DFT results

Formula & Space group & Functional & Remark & Energy by which the lowest direct gap exceeds the band gap with the DD-r2SCANH functional [eV] \\
\hline
bismuth tantalate & Pnna & DD-r2SCANH with spin-orbit coupling & - & 0.00 \\
lanthanum stannate pyrochlore & - & DD-r2SCANH with spin-orbit coupling & - & 0.00 \\
BaTm$_2$O$_4$ & Cmcm & DD-r2SCANH & 4f levels left out & 0.03 \\
ZnBeTe$_2$ & P$\bar{4}$m2 & DD-r2SCANH with spin-orbit coupling & - & 0.32 \\
barium triselenide & P$\bar{4}$2$_1$m & DD-r2SCANH with spin-orbit coupling & - & 0.08 \\
Ca$_3$VN$_3$ & Cmcm & DD-r2SCANH & - & 0.00 \\
chalcopyrite BeGeAs$_2$ & - & DD-r2SCANH with spin-orbit coupling & - & 0.46 \\
scandium sesquisulfide & Fddd & DD-r2SCANH & - & 0.03 \\
stannite-type Cu$_2$ZnSiTe$_4$ & - & DD-r2SCANH with spin-orbit coupling & - & 0.11 \\
CuGa$_2$AsSe$_2$ & I$\bar{4}$m2 & DD-r2SCANH with spin-orbit coupling & - & 0.00 \\
Sr2Mg3H10 & C2/m & DD-r2SCANH with spin-orbit coupling & - & 0.31 \\
Sc$_2$GeO$_5$ & Amm2 & DD-r2SCANH with spin-orbit coupling & - & 0.00 \\